{"formula": "amorphous SiO2 with 1.4 free OH per nm²", "case": "etch step (*O)SiF3 + HF(g) + NH3(g) → *OH + NH3(g) + SiF4(g) (HF breaking the last Si-O back bond, with NH3 as the proton's relay; once the site has reacted with 2 HF), at the Si that starts bonded to F at 1.56, F at 1.57, F at 1.58 and O at 1.59 Å, whose 1.59 Å bond breaks, 1.45 nm² cell", "xc": "HSE06-D3(BJ)//r²SCAN+rVV10 with a ωB97M-V cluster correction", "remark": "r2SCAN+rVV10 missed its lab check on barriers; a barrierless path may exist; a higher saddle may lie on the way; one patch of a glass that a learned potential made; one site of one small amorphous model; the saddle covers only a later part of the step; the surface is metastable, as it has a lower form", "activation barrier (from the start of the path) [eV]": 0.42, "transition-state energy (relative to the separated reactants) [eV]": -0.94, "overall barrier (largest rise from any state to a later one, desorption included) [eV]": 1.38}